Computed values

PET-OMat-S (machine-learned potential) predicts that a sheet of Sc2SeTe2 has a min. optical phonon freq. at Γ (imag. as negative) of 45.14 1/cm. r2SCAN predicts that KSbO<sub>2</sub> in R-3m has a min. optical phonon freq. at Γ (imag. as negative) of -205.6 1/cm.